C12H7N3OS (Cc) | r2SCAN+rVV10 | n-type DOS effective mass 6.5 m_0 | Nc at 300 K 4.2e+20 cm⁻³ | energy distance from the lowest conduction band to the next 0.02 eV | effective mass of holes 7.2 m_0 | m*_DOS,h 5.0 m_0 | VB effective density of states at 300 K 2.8e+20 cm⁻³
β-Al2TiO5 (Cmcm) | DFT (r2SCAN) | n-type DOS effective mass 2.9 m_0 | Nc at 300 K 1.3e+20 cm⁻³ | energy distance from the lowest conduction band to the next 0.00 eV | effective mass of holes 1.2 m_0 | m*_DOS,h 1.3 m_0 | VB effective density of states at 300 K 3.7e+19 cm⁻³
Cs4SrF6 (R-3c) | DFT (r2SCAN) | n-type DOS effective mass 0.51 m_0 | Nc at 300 K 9.2e+18 cm⁻³ | energy distance from the lowest conduction band to the next 0.65 eV | effective mass of holes 6.3 m_0 | m*_DOS,h 5.9 m_0 | VB effective density of states at 300 K 3.6e+20 cm⁻³
FrSbTeO6 (Imma) | DFT (r2SCAN) | n-type DOS effective mass 0.27 m_0 | Nc at 300 K 3.5e+18 cm⁻³ | energy distance from the lowest conduction band to the next 4.38 eV | effective mass of holes 2.7 m_0 | m*_DOS,h 5.4 m_0 | VB effective density of states at 300 K 3.1e+20 cm⁻³
CsRbCa2As2 (P4mm) | r2SCAN+rVV10 | n-type DOS effective mass 0.26 m_0 | Nc at 300 K 3.4e+18 cm⁻³ | energy distance from the lowest conduction band to the next 0.31 eV | effective mass of holes 1.3 m_0 | m*_DOS,h 1.5 m_0 | VB effective density of states at 300 K 4.8e+19 cm⁻³
BiCuIrO6 (Pc) | DFT (r2SCAN) | n-type DOS effective mass 0.93 m_0 | Nc at 300 K 2.3e+19 cm⁻³ | energy offset of the next same-spin conduction band 0.02 eV | effective mass of holes 3.9 m_0 | m*_DOS,h 7.8 m_0 | VB effective density of states at 300 K 5.5e+20 cm⁻³
Ba3Si2As4 (C2/c) | r2SCAN+rVV10 | n-type DOS effective mass 0.31 m_0 | Nc at 300 K 4.3e+18 cm⁻³ | energy distance from the lowest conduction band to the next 0.82 eV | effective mass of holes 0.81 m_0 | m*_DOS,h 2.0 m_0 | VB effective density of states at 300 K 7.2e+19 cm⁻³
RbLi2(IO3)3 (P21/c) | DFT (r2SCAN) | n-type DOS effective mass 8.4 m_0 | Nc at 300 K 6.1e+20 cm⁻³ | energy distance from the lowest conduction band to the next 0.00 eV | effective mass of holes 6.1 m_0 | m*_DOS,h 9.1 m_0 | VB effective density of states at 300 K 6.9e+20 cm⁻³
Sr2Mn2SnO8 (C2/m) | r2SCAN+U | n-type DOS effective mass 5.1 m_0 | Nc at 300 K 2.9e+20 cm⁻³ | energy offset of the next same-spin conduction band 0.19 eV | effective mass of holes 4.3 m_0 | m*_DOS,h 3.9 m_0 | VB effective density of states at 300 K 1.9e+20 cm⁻³
CrPTe (P213) | DFT (r2SCAN) | n-type DOS effective mass 3.5 m_0 | Nc at 300 K 1.7e+20 cm⁻³ | energy offset of the next same-spin conduction band 0.00 eV | separation between the spin-up and spin-down conduction band minima 0.30 eV | effective mass of holes 0.36 m_0 | m*_DOS,h 1.2 m_0
SiCCl3F3 (C2/m) | r2SCAN+rVV10 | n-type DOS effective mass 3.5 m_0 | Nc at 300 K 1.7e+20 cm⁻³ | energy distance from the lowest conduction band to the next 0.23 eV | effective mass of holes 4.7 m_0 | m*_DOS,h 9.6 m_0 | VB effective density of states at 300 K 7.5e+20 cm⁻³
RbMoO(PO4)Cl (P4/nmm) | r2SCAN+U | n-type DOS effective mass 10 m_0 | Nc at 300 K 8.4e+20 cm⁻³ | energy offset of the next same-spin conduction band 0.00 eV | effective mass of holes 6.6 m_0 | m*_DOS,h 7.6 m_0 | VB effective density of states at 300 K 5.3e+20 cm⁻³
AcUZrS6 (P-31c) | r2SCAN+rVV10 | n-type DOS effective mass 9.7 m_0 | Nc at 300 K 7.6e+20 cm⁻³ | energy offset of the next same-spin conduction band 0.00 eV | m*_DOS,h 24 m_0 | VB effective density of states at 300 K 3e+21 cm⁻³ | E(VB) − E(VB−1) in the spin channel of the valence-band maximum 0.00 eV
Ra2NpS4 (Pbam) | r2SCAN+rVV10 | n-type DOS effective mass 7.3 m_0 | Nc at 300 K 5e+20 cm⁻³ | energy offset of the next same-spin conduction band 0.00 eV | separation between the spin-up and spin-down conduction band minima 0.92 eV | effective mass of holes 6.9 m_0 | m*_DOS,h 5.5 m_0
ZnInGaSe2S2 (P1) | DFT (r2SCAN) | n-type DOS effective mass 0.20 m_0 | Nc at 300 K 2.3e+18 cm⁻³ | energy distance from the lowest conduction band to the next 1.42 eV | effective mass of holes 0.90 m_0 | m*_DOS,h 2.4 m_0 | VB effective density of states at 300 K 9.6e+19 cm⁻³
Mg3PoO6 (R-3) | DFT (r2SCAN) | n-type DOS effective mass 0.49 m_0 | Nc at 300 K 8.5e+18 cm⁻³ | energy distance from the lowest conduction band to the next 1.03 eV | effective mass of holes 4.8 m_0 | m*_DOS,h 11 m_0 | VB effective density of states at 300 K 9.5e+20 cm⁻³